Calculated properties

ScAsTe, film with its surfaces parallel to the (010) planes, thickness ≈ 8 Å, indices referred to the ordered cell, Sb substituted for the outermost As; LDA; density of states within about 0.2 eV of the Fermi level 0.728 states/eV per atom
Ti3Mo2Pt in P4/mmm, (110) surface, 4.4 Å film; BEEF-vdW; work function 4.5 eV
RhPdCuIn in F-43m, ruthenium substitutional on rhodium (RuRh), sublattice concentration 1/8; r2SCAN; lattice constant a 6.200 Å; mean distance from the doped site to its 8 nearest neighbours 2.682 Å; change in volume per atom 0.072 %
Zr4InGe in P4/mcc, neutral zirconium vacancy (VZr), simulation box of 24 atoms; PBEsol; density of states within about 0.4 eV of the Fermi level 0.912 states/eV per atom
TlHSnF6 in P1, neutral thallium vacancy (VTl), relative to the pure elements, supercell of 36 atoms; PBEsol; defect formation energy 3.6 eV
ordered W0.1Mo0.9(110) in P4/mmm, 8.9-Å-thick slab; r2SCAN; work function 4.6 eV
Ca2RhZn3, film with its surfaces parallel to the (10-10) planes, thickness ≈ 9 Å, indices referred to the ordered cell, Y substituted for the outermost Ca; r2SCAN; density of states within about 0.2 eV of the Fermi level 0.677 states/eV per atom
TiTaNb2C3 in R3m; PET-OMat-S (machine-learned potential); volume 12 Å³ per atom